Crystal	Symmetry	Case	Method	Remark	Result
InGaPAs	R3m	-2% biaxial strain in the (0001) plane	DFT-PBE	-	energy relative to the unstrained cell 8.907 meV/atom; mean in-plane stress, positive in tension -2.875 GPa
In2AsSb	R3m	-1% uniaxial strain along [1-100]	DFT-PBE	-	energy relative to the unstrained cell 0.459 meV/atom; uniaxial stress, positive in tension -0.483 GPa
GaInPSb	P3m1	biaxially strained by -0.8% in the (0001) plane	PET-OMAD-S (machine-learned potential)	-	energy relative to the unstrained cell 0.902 meV/atom; mean in-plane stress, positive in tension -0.702 GPa
Cd3Se2Te	P3m1	+2.4% shear, axes [1-100] and [11-20]	PET-MAD-S 1.6 (machine-learned potential)	-	energy relative to the unstrained cell 0.844 meV/atom; shear stress 0.386 GPa
As3Cu8Sb	Amm2	biaxially strained by +0.5% in the (010) plane	PET-OMAD-S (machine-learned potential)	-	energy relative to the unstrained cell 0.391 meV/atom; mean in-plane stress, positive in tension 0.833 GPa
YPb2TaO6	Amm2	+4.5% uniaxial strain along [010]	PET-OMAD-S (machine-learned potential)	-	energy relative to the unstrained cell 10.73 meV/atom; uniaxial stress, positive in tension 4.901 GPa
TiO2(B)	C2/m	-3% biaxial strain in the (001) plane	GFN1-xTB (tight binding)	-	energy relative to the unstrained cell 19.36 meV/atom; mean in-plane stress, positive in tension -10.23 GPa
GeIn2O7Si	Cm	biaxially strained by -0.75% in the (100) plane	DFT-r2SCAN	-	energy relative to the unstrained cell 0.944 meV/atom; mean in-plane stress, positive in tension -1.628 GPa
BN	F-43m	-2% biaxial strain in the (001) plane	DFT-PBE	-	energy relative to the unstrained cell 13.71 meV/atom; mean in-plane stress, positive in tension -18.84 GPa
monoclinic sodium hydroxide	P2_1/m	biaxially strained by +0.75% in the (010) plane	CHGNet 0.3.0 (machine-learned potential)	doubtful	energy relative to the unstrained cell 0.172 meV/atom; mean in-plane stress, positive in tension 0.300 GPa
CuBiSCl2	Cmcm	-2% uniaxial strain along [010]	MACE-MPA-0 (machine-learned potential)	-	energy relative to the unstrained cell 0.520 meV/atom; uniaxial stress, positive in tension -0.374 GPa
MoN2O2Ti	C2/m	biaxially strained by -1% in the (010) plane	DFT-PBE	-	energy relative to the unstrained cell 2.744 meV/atom; mean in-plane stress, positive in tension -3.479 GPa
CuW	P4/mmm	biaxially strained by -1% in the (001) plane	PET-OMAD-S (machine-learned potential)	-	energy relative to the unstrained cell 2.937 meV/atom; mean in-plane stress, positive in tension -3.464 GPa
HZO	Cmmm	biaxially strained by -1.5% in the (001) plane	DFT-PBEsol	-	energy relative to the unstrained cell 6.821 meV/atom; mean in-plane stress, positive in tension -5.604 GPa
germania	Cc	biaxially strained by +1.5% in the (001) plane	DFT-PBE	-	energy relative to the unstrained cell 1.019 meV/atom; mean in-plane stress, positive in tension 0.910 GPa
AlGaN2	P3m1	biaxially strained by -2.4% in the (10-10) plane	PET-MAD-S 1.6 (machine-learned potential)	-	energy relative to the unstrained cell 16.05 meV/atom; mean in-plane stress, positive in tension -10.11 GPa